Computed values

Task: estimate the GGA-PBEsol result for Cs2AgInBrCl5 (space group I4mm).
Answer: B_0 32 GPa

Q: What does PET-MAD-S 1.6 (machine-learned potential) give for ordered WSi1.5Ge0.5 (space group Amm2, No. 38) (remark: without LO-TO splitting)?
A: The highest Γ-point phonon frequency is 417 1/cm.

Q: What does GGA-PBE give for the (0001) surface of Mn3Sn intermetallic (space group P63/mmc, No. 194) (4.2 Å film)?
A: The electron work function is 4.10 eV.

Task: estimate the GGA-PBEsol result for the (100) surface of lanthanum platinum nickel silicide (LaPtNiSi2) (space group I4mm, No. 107) (4.2 Å film).
Answer: surface formation energy 1.56 J m-2

Q: What does GGA-PBEsol give for the (001) surface of Th2CeO6 (space group Immm) (17.5 Å film)?
A: The E_vac − E_CBM is 2.73 eV.

Q: What does PET-OMat-S (machine-learned potential) give for neutral V_In (site 2 of 2) in indium gallium arsenide (In2GaAs3) (space group P3m1, No. 156) (24-atom cell, from the pure elements)?
A: The E_f is 2.91 eV.

Task: estimate the HSE06@PBE result for ordered RbBr0.5I0.5(110) (space group P4/mmm, No. 123) (17.7 Å film).
Answer: calculated E_g^dir 5.014 eV

Task: estimate the HSE06@PBE result for ordered Hg0.5Zn0.5S(11-20) (space group P3m1, No. 156) (3.9 Å film).
Answer: E_vac − E_CBM 3.56 eV

Q: What does GGA-PBEsol give for N_O in ordered Mg0.5Zn0.5O (space group R-3m, No. 166) (under -3% of biaxial strain in the (0001) plane ({111} on the underlying cubic axes), 1 in 14)?
A: The total magnetization of the cell is 1 Bohr magnetons and the largest local spin magnetic moment μ_spin is 0.333 Bohr magnetons.

Task: estimate the r²SCAN result for Ta3Fe intermetallic (space group Fm-3m, No. 225).
Answer: mean atomic volume 16.0 Å3/atom

Q: What does PBE+D3(BJ) give for S substituting for I (site 1 of 3) in Pb2SnI6 (space group P-3m1) (1 in 24)?
A: The cell length a is 4.472 angstrom, the unit cell dimension c is 20.97 angstrom, the average nearest-neighbor distance at the 3-coordinate dopant site is 2.781 angstrom and the volume change per atom is -2.240 %.

Q: What does HSE give for neutral V_La (site 1 of 2) in lanthanum lutetium yttrium oxide (La2LuYO6) (space group Pm, No. 6) (30-atom cell)?
A: The calculated largest spacing between adjacent energy levels near the Fermi level is 3.861 eV, the calculated energy gap between occupied and unoccupied states is 0.823 eV, the total magnetization of the cell is 3 Bohr magnetons and the largest local spin magnetic moment μ_spin is 0.630 Bohr magnetons.

Task: estimate the PBE+D3(BJ) result for Si_P (site 1 of 2) in SnP2O6 (space group R3, No. 146) (12.5% Si).
Answer: calculated largest spacing between adjacent energy levels near the Fermi level 0.819 eV and calculated energy gap between occupied and unoccupied states 0.819 eV

Task: estimate the MACE-MPA-0 (machine-learned potential) result for neutral In_i in In2GeSiO7 (space group Cm, No. 8) (33-atom cell, from the pure elements).
Answer: E_f 2.63 eV

Task: estimate the LDA result for As_Se in thallium vanadium selenide (Tl3VSe4) (space group I-43m, No. 217) (25% As).
Answer: calculated energy gap between occupied and unoccupied states 0.000 eV and calculated largest spacing between adjacent energy levels near the Fermi level 0.255 eV

Task: estimate the GGA-PBEsol result for B_C in SiCO4 (space group C2221, No. 20) (1 in 4).
Answer: substitution energy E_sub -1.84 eV